Simulation summary

Crystal & Space group & Case & Functional & Remark & Result \\
\hline
Al3Ir & P63/mmc & Ir on Al's site, the 4f Al site & r²SCAN & the lattice has imaginary phonons in one or more functionals & relaxation volume (192-site supercell) 0.6 Å³; distance from the defect atom to the nearest Al atom 2.53 Å \\
Ru & No. 194 & Oᵢ & r²SCAN & - & relaxation volume (216-site supercell) 11.6 Å³; distance from the defect atom to the nearest Ru atom 1.88 Å; Bader charge of the O defect atom -0.98 e \\
zinc-blende Si₀.₅Ge₀.₅ & - & Taᵢ, an ordered alloy, in the lowest form on its migration path & r²SCAN & not checked against measurements & relaxation volume (charge 0) 9.6 Å³ \\
B3 AlAs & - & Pᵢ, in the lowest form on its migration path & HSE & not checked against measurements & relaxation volume (charge -1, Fermi level at the valence band top) 18.9 Å³; relaxation volume (charge -1, Fermi level at the conduction band bottom) 22.3 Å³ \\
3C-SiC & F-43m & B on C's site next to a vacancy of C, in its lowest form at each charge & r²SCAN & not checked against measurements & relaxation volume (charge 0) 3.5 Å³; slope of the formation energy with tensile biaxial strain in the (001) plane (charge 0, minimum over orientations) -142 meV/%; slope of the formation energy with tensile biaxial strain in the (001) plane (charge 0, maximum over orientations) 80 meV/%; slope of the formation energy with tensile strain under uniaxial stress along [110] (charge 0, minimum over orientations) -80 meV/%; slope of the formation energy with tensile strain under uniaxial stress along [110] (charge 0, maximum over orientations) 53 meV/% \\
Mo₃Si (molybdenum silicide) & No. 223 & Cl(Si) & r²SCAN & - & relaxation volume (216-site supercell) 4.6 Å³; distance from the defect atom to the nearest Mo atom 2.49 Å; displacement of the Cl defect atom from the center of its site 0.42 Å; Bader charge of the Cl defect atom -0.82 e \\
Co-Al compound CoAl & No. 221 & interstitial C diffusion, at the highest saddle for diffusion in three dimensions, C next to 4 Co and 2 Al & r²SCAN & run without spin, though r2SCAN would give the crystal moments; rough, from a coarse k-mesh & relaxation volume 11.4 Å³ \\
m-HfO₂ & - & Cuᵢ–Si(Hf), in its lowest form at each charge & DD-r²SCAN & not checked against measurements & relaxation volume (charge +1, Fermi level at the valence band top) -1.7 Å³; relaxation volume (charge +1, Fermi level at the conduction band bottom) -0.5 Å³; slope of the formation energy with tensile biaxial strain in the (001) plane (charge +1, Fermi level at the valence band top) 188 meV/%; slope of the formation energy with tensile strain under uniaxial stress along [100] (charge +1, Fermi level at the valence band top) 89 meV/% \\